## orthorhombic AgAsS (Pnma)
r2SCAN+rVV10 results
crystallographic density D_x: 5.18 g/cm3
energy relative to competing phases: 30 meV atom⁻¹
cohesive energy: 3.20 eV atom⁻¹

## monoclinic Mn2Al2O7 (0 0 1) surface (P2/m)
r2SCAN results
remark: may be polar
E_surf: 1.35 J/m^2

## rhombohedral Fe3(OH)9·H2O (R3)
r2SCAN+U+rVV10 results
μ₀M (noncollinearity allowed): 0.00 T
energy of the FM state above the lowest magnetic order (collinear or noncollinear): 121 meV per magnetic atom

## monoclinic Zr2WN4 (P2_1/m)
r2SCAN results
formation enthalpy: -1.29 eV atom⁻¹

## tetragonal HgIn2GeAs4 (I-42m)
r2SCAN results
calculated energy gap: 0.00 eV

## Nb3In6Si (P2/m)
r2SCAN results
crystallographic density D_x: 7.79 g/cm3
energy relative to competing phases: 111 meV atom⁻¹
cohesive energy: 3.98 eV atom⁻¹
density of states at the Fermi energy: 0.42 per eV per atom

## CrSe (P4/nmm)
r2SCAN results
crystallographic density D_x: 4.78 g/cm3
energy relative to competing phases: 168 meV atom⁻¹
cohesive energy: 3.56 eV atom⁻¹
measured: CrSe (P63/mmc): density = 6.1 g/cm³

## orthorhombic HfAl3Si (Pmmm)
r2SCAN results
magnetization M: 0.00 μB/atom

## monoclinic MnAu6Zn (C2/m)
r2SCAN results
crystallographic density D_x: 16.09 g/cm3
energy relative to competing phases: 14 meV atom⁻¹
cohesive energy: 3.33 eV atom⁻¹
density of states at the Fermi energy: 0.28 per eV per atom

## CdZn2TeSe2 (Cmc21)
r2SCAN+rVV10 results
formation enthalpy: -0.69 eV atom⁻¹

## trigonal bismuth oxide (Bi2O3) (P3_1), spin polarization neglected
r2SCAN results
formation enthalpy: -1.20 eV atom⁻¹
measured: Bi2O3 (P21/c): formation enthalpy = -573.9 kJ/mol, or -1.19 eV/atom

## tetragonal Li2Pd5Te (I4/mmm)
r2SCAN results
crystallographic density D_x: 9.28 g/cm3
energy relative to competing phases: 23 meV atom⁻¹
cohesive energy: 3.69 eV atom⁻¹
density of states at the Fermi energy: 0.28 per eV per atom

## CoNi3 (P63/mmc)
r2SCAN results
magnetization M: 1.05 μB/atom
measured: Co0.25Ni0.75 (alloy, Fm-3m): saturation moment per atom = 0.89 μB

## tetragonal Nb2Mn (I4/mcm)
r2SCAN results
formation enthalpy: 0.12 eV atom⁻¹

## rhombohedral Hf4Nb2Fe7 (R-3m)
r2SCAN results
magnetization M: 0.94 μB/atom

## cubic Na3Mg2Mo3O8 (I2_13)
r2SCAN+U results
m_net per magnetic atom (spins free to rotate): 0.00 μ_B

## monoclinic Tl4TiO4 (P2_1/m)
r2SCAN results
calculated energy gap: 1.72 eV

## monoclinic V2Cr3Si (P2/m)
r2SCAN results
formation enthalpy: -0.08 eV atom⁻¹

## tetragonal NaZnBi (P4/nmm)
r2SCAN results
crystallographic density D_x: 6.36 g/cm3
energy relative to competing phases: 7 meV atom⁻¹
density of states at the Fermi energy: 0.12 per eV per atom

## tetragonal Sr2Ge3 (P4_12_12)
r2SCAN results
formation enthalpy: -0.64 eV atom⁻¹

## orthorhombic BaZnSbTe4 (Pnnm)
r2SCAN+rVV10 results
crystallographic density D_x: 5.31 g/cm3
energy relative to competing phases: 61 meV atom⁻¹
cohesive energy: 3.15 eV atom⁻¹

## triclinic CrAuAl2 (P-1)
r2SCAN results
magnetization M: 0.00 μB/atom

## rhombohedral antimony arsenide (SbAs) (R-3m)
r2SCAN+D4 results
shear modulus: 28 GPa
elastic modulus: 68 GPa

## Ti3Cu3Sb4 (P21/c)
r2SCAN+rVV10 results
crystallographic density D_x: 7.32 g/cm3
energy relative to competing phases: 41 meV atom⁻¹
cohesive energy: 4.16 eV atom⁻¹
density of states at the Fermi energy: 0.47 per eV per atom

## hexagonal Sc3TiMnP5 (P6_3/mmc)
r2SCAN+rVV10 results
formation enthalpy: -1.38 eV atom⁻¹

## hexagonal Mn2Ga (P6_3/mmc)
r2SCAN results
crystallographic density D_x: 6.79 g/cm3
energy relative to competing phases: 33 meV atom⁻¹
cohesive energy: 3.26 eV atom⁻¹
density of states at the Fermi energy: 0.39 per eV per atom

## monoclinic zinc thioaluminate (ZnAl2S4) (Cm)
r2SCAN results
crystallographic density D_x: 2.53 g/cm3
cohesive energy: 4.00 eV atom⁻¹
measured: ZnAl2S4 (P63mc): density = 2.6 g/cm³

## cubic BaTcO3 (2 1 0) surface (Pm-3m)
r2SCAN results
E_surf: 1.54 J/m^2

## Ca3Ge3V2O12 garnet
r2SCAN results
cell volume per atom: 11.7 Å³ per atom

## orthorhombic SmPtGeBr7 (Cmc2_1)
r2SCAN+rVV10 results
cell volume per atom: 29.8 Å³ per atom

## orthorhombic RbBaNbO4 (P2_12_12_1)
r2SCAN results
formation enthalpy: -2.89 eV atom⁻¹

## Li2GaGe (P-3m1), (01-12) surface
PBEsol results
E_surf: 0.56 J/m^2